First-principles data

Crystal  Space group  Theory  Incompressibility [GPa]
cubic MgHf$_3$N  Pm-3m, cubic  DFT (r2SCAN)  144
BaPt2Al  Pmmn  DFT (r2SCAN)  68
hexagonal Hf$_6$NiGa$_2$  P-62m, hexagonal  r²SCAN+rVV10  131
orthorhombic TbSbTe  Pnma, orthorhombic  DFT (r2SCAN)  64
orthorhombic Cs$_2$Au$_2$SnS$_4$  Fddd, orthorhombic  r²SCAN+rVV10  20
tetragonal TiCd  P4/nmm, tetragonal  DFT (PBEsol)  96
rhombohedral Bi$_2$FeGaO$_6$  R3, rhombohedral  r²SCAN+U  113
hexagonal PF$_5$  P6$_3$/mmc, hexagonal  r²SCAN+rVV10  15
tetragonal Tm$_2$AgIn  P4/mmm, tetragonal  DFT (r2SCAN)  73
orthorhombic SrCu$_3$Ga$_2$  Cmcm, orthorhombic  DFT (r2SCAN)  77
Hf3SiO8  P-43m  DFT (r2SCAN)  253
monoclinic YCu$_2$O$_4$  C2/c, monoclinic  r²SCAN+U  173
Sr8Al11NbO24Se2  P-4  DFT (r2SCAN)  79
monoclinic N$_2$SeS$_2$O$_2$  C2/c, monoclinic  r²SCAN+rVV10  14
rhombohedral PtB  R-3m, rhombohedral  DFT (r2SCAN)  204
triclinic TcAs$_4$  P-1, triclinic  DFT (r2SCAN)  117
Cd5Te4Se  P3m1  DFT (r2SCAN)  42
tetragonal Li$_2$CdTiO$_4$  I-42m, tetragonal  DFT (r2SCAN)  72
orthorhombic MgTi$_4$N$_5$  Immm, orthorhombic  r²SCAN+rVV10  273
hexagonal Er$_3$NiAl$_3$Ge$_2$  P-62m, hexagonal  DFT (r2SCAN)  98
triclinic Na$_5$H$_7$Se$_4$O$_{18}$  P-1, triclinic  DFT (r2SCAN)  35
cubic Zn$_2$Co$_3$O$_8$  P4$_3$32, cubic  DFT (r2SCAN)  167
rhombohedral Zr$_2$B  R-3m, rhombohedral  DFT (r2SCAN)  125
orthorhombic Zr$_2$Se  Pnnm, orthorhombic  r²SCAN+rVV10  129
monoclinic Ag$_2$CdSiSe$_2$S$_2$  C2, monoclinic  r²SCAN+rVV10  56
tetragonal Ta$_2$Cu  P4/nmm, tetragonal  DFT (r2SCAN)  198
Co3In2O8  C2/m  r²SCAN+U  198
Ba2SrIn2O6  I4/mmm  DFT (r2SCAN)  104
HgZnGe2As4  I-4  r²SCAN+rVV10  68
TiWNi6  P4/mmm  DFT (r2SCAN)  232
Zn17W18TcN36  Cm  DFT (r2SCAN)  284
orthorhombic HfBeBi  Cmcm, orthorhombic  r²SCAN+rVV10  53